DFT results

[DFT-r2SCAN] CuVF5 [C2/c], temperature: 300: share of the heat-carrying phonons' scattering that is by four-phonon collisions at 300 K by the Boltzmann equation in r2SCAN = 21.3 %, free path beyond which half of the heat is carried at 300 K by the Boltzmann equation in r2SCAN = 4.9 nm
[r2SCAN+rVV10] monoclinic CrVO2(OH)2 [C2/m, no. 12], temperature: 300: share of the heat-carrying phonons' scattering that is by four-phonon collisions at 300 K by the Boltzmann equation in r2SCAN = 8.2 %, free path beyond which half of the heat is carried at 300 K by the Boltzmann equation in r2SCAN = 96.9 nm
[DFT-r2SCAN] orthorhombic Cs15RbSn8Br12Cl36 [Pmm2, no. 25], temperature: 300: share of the heat-carrying phonons' scattering that is by four-phonon collisions at 300 K by the Boltzmann equation in r2SCAN = 21.3 %, free path beyond which half of the heat is carried at 300 K by the Boltzmann equation in r2SCAN = 7.7 nm
[DFT-r2SCAN] hexagonal K4Pt3S5 [P63/mcm, no. 193], temperature: 300: share of the heat-carrying phonons' scattering that is by four-phonon collisions at 300 K by the Boltzmann equation in r2SCAN = 11.9 %, free path beyond which half of the heat is carried at 300 K by the Boltzmann equation in r2SCAN = 21.1 nm
[DFT-r2SCAN] orthorhombic Be2Ge3O8 [Pmn21, no. 31], temperature: 300: share of the heat-carrying phonons' scattering that is by four-phonon collisions at 300 K by the Boltzmann equation in r2SCAN = 2.0 %, free path beyond which half of the heat is carried at 300 K by the Boltzmann equation in r2SCAN = 75.2 nm
[DFT-r2SCAN] rhombohedral AlCr(BO3)2 [R-3, no. 148], temperature: 300, grain: 20: share of the heat-carrying phonons' scattering that is by four-phonon collisions at 300 K by the Boltzmann equation in r2SCAN = 2.3 %, free path beyond which half of the heat is carried at 300 K by the Boltzmann equation in r2SCAN = 57.9 nm
[DFT-r2SCAN] monoclinic Cs4Hg3ZnIn2Al2Te12 [C2/c, no. 15], temperature: 300: share of the heat-carrying phonons' scattering that is by four-phonon collisions at 300 K by the Boltzmann equation in r2SCAN = 26.1 %, free path beyond which half of the heat is carried at 300 K by the Boltzmann equation in r2SCAN = 16.4 nm
[r2SCAN+rVV10] rhombohedral VAsO3 [R-3, no. 148], temperature: 300: share of the heat-carrying phonons' scattering that is by four-phonon collisions at 300 K by the Boltzmann equation in r2SCAN = 4.0 %, free path beyond which half of the heat is carried at 300 K by the Boltzmann equation in r2SCAN = 149.1 nm
[DFT-r2SCAN] tetragonal ZnCoSe2 [P-4m2, no. 115], temperature: 300: share of the heat-carrying phonons' scattering that is by four-phonon collisions at 300 K by the Boltzmann equation in r2SCAN = 13.3 %, free path beyond which half of the heat is carried at 300 K by the Boltzmann equation in r2SCAN = 146.5 nm
[DFT-r2SCAN] rhombohedral Mn6TeO12 [R-3, no. 148], temperature: 300: share of the heat-carrying phonons' scattering that is by four-phonon collisions at 300 K by the Boltzmann equation in r2SCAN = 13.8 %, free path beyond which half of the heat is carried at 300 K by the Boltzmann equation in r2SCAN = 57.7 nm
[DFT-r2SCAN] Mn2BPN4 [I-4], temperature: 300: share of the heat-carrying phonons' scattering that is by four-phonon collisions at 300 K by the Boltzmann equation in r2SCAN = 3.5 %, free path beyond which half of the heat is carried at 300 K by the Boltzmann equation in r2SCAN = 293.9 nm
[DFT-r2SCAN] orthorhombic CsRb3Ir4Ta4O24 [Pmm2, no. 25], temperature: 300: share of the heat-carrying phonons' scattering that is by four-phonon collisions at 300 K by the Boltzmann equation in r2SCAN = 14.4 %, free path beyond which half of the heat is carried at 300 K by the Boltzmann equation in r2SCAN = 4.7 nm
[DFT-r2SCAN] monoclinic Ca11Fe2N10 [Cm, no. 8], temperature: 300: share of the heat-carrying phonons' scattering that is by four-phonon collisions at 300 K by the Boltzmann equation in r2SCAN = 5.5 %, free path beyond which half of the heat is carried at 300 K by the Boltzmann equation in r2SCAN = 21.6 nm
[DFT-r2SCAN] monoclinic ScTi(BO3)2 [P21/c, no. 14], temperature: 300, grain: 20: share of the heat-carrying phonons' scattering that is by four-phonon collisions at 300 K by the Boltzmann equation in r2SCAN = 3.6 %, free path beyond which half of the heat is carried at 300 K by the Boltzmann equation in r2SCAN = 31.1 nm
[DFT-r2SCAN] Zn4B6O13 [I-43m], temperature: 300: share of the heat-carrying phonons' scattering that is by four-phonon collisions at 300 K by the Boltzmann equation in r2SCAN = 4.2 %
[DFT-r2SCAN] orthorhombic Ge13Se3 [Cmcm, no. 63], temperature: 300: share of the heat-carrying phonons' scattering that is by four-phonon collisions at 300 K by the Boltzmann equation in r2SCAN = 13.9 %, free path beyond which half of the heat is carried at 300 K by the Boltzmann equation in r2SCAN = 26.0 nm
[DFT-r2SCAN] hexagonal CeTa3S6 [P6322, no. 182], temperature: 300: share of the heat-carrying phonons' scattering that is by four-phonon collisions at 300 K by the Boltzmann equation in r2SCAN = 6.0 %, free path beyond which half of the heat is carried at 300 K by the Boltzmann equation in r2SCAN = 76.5 nm
[DFT-r2SCAN] rhombohedral YV(BO3)2 [R-3, no. 148], temperature: 300: share of the heat-carrying phonons' scattering that is by four-phonon collisions at 300 K by the Boltzmann equation in r2SCAN = 4.1 %, free path beyond which half of the heat is carried at 300 K by the Boltzmann equation in r2SCAN = 36.6 nm
[DFT-r2SCAN] Ru4Os5Ga3Al3Si9 [P-1], temperature: 300: share of the heat-carrying phonons' scattering that is by four-phonon collisions at 300 K by the Boltzmann equation in r2SCAN = 4.8 %, free path beyond which half of the heat is carried at 300 K by the Boltzmann equation in r2SCAN = 75.5 nm
[r2SCAN+rVV10] monoclinic TaNbSiTe4 [P21/c, no. 14], temperature: 300: share of the heat-carrying phonons' scattering that is by four-phonon collisions at 300 K by the Boltzmann equation in r2SCAN = 2.0 %, free path beyond which half of the heat is carried at 300 K by the Boltzmann equation in r2SCAN = 85.8 nm
[DFT-r2SCAN] monoclinic Pt2TiO6 [C2/m, no. 12], temperature: 300: share of the heat-carrying phonons' scattering that is by four-phonon collisions at 300 K by the Boltzmann equation in r2SCAN = 12.4 %, free path beyond which half of the heat is carried at 300 K by the Boltzmann equation in r2SCAN = 64.6 nm
[r2SCAN+rVV10] cubic Ru2NbIn [Fm-3m, no. 225], temperature: 300: share of the heat-carrying phonons' scattering that is by four-phonon collisions at 300 K by the Boltzmann equation in r2SCAN = 6.8 %, free path beyond which half of the heat is carried at 300 K by the Boltzmann equation in r2SCAN = 35.6 nm, rise in the lattice thermal conductivity in r2SCAN with dispersion forces at 300 K with one isotope of each element = 13.4 %
[DFT-r2SCAN] GdBO3 [C2/c], temperature: 300: share of the heat-carrying phonons' scattering that is by four-phonon collisions at 300 K by the Boltzmann equation in r2SCAN = 4.6 %, free path beyond which half of the heat is carried at 300 K by the Boltzmann equation in r2SCAN = 91.5 nm
[DFT-r2SCAN] Zn2CoO3 [Imm2], temperature: 300: share of the heat-carrying phonons' scattering that is by four-phonon collisions at 300 K by the Boltzmann equation in r2SCAN = 17.0 %, free path beyond which half of the heat is carried at 300 K by the Boltzmann equation in r2SCAN = 154.7 nm, rise in the lattice thermal conductivity in r2SCAN at 300 K with one isotope of each element = 7.1 %